Calculated properties

At the r2SCAN+rVV10 level, K$_{2}$Pb(OH)$_{6}$ (R$\bar{3}$, rhombohedral) shows a density of 4.04 g/cm³, an energy above competing phases of -28 meV/atom and a cohesive energy of 3.71 eV/atom.
According to r2SCAN+rVV10, NaNO$_{2}$ (Imm2, orthorhombic) has a density of 2.27 g/cm³, an energy above competing phases of 31 meV/atom and a cohesive energy of 3.88 eV/atom. Measurements on it find a density of 2.168 g/cm³ (given as specific gravity).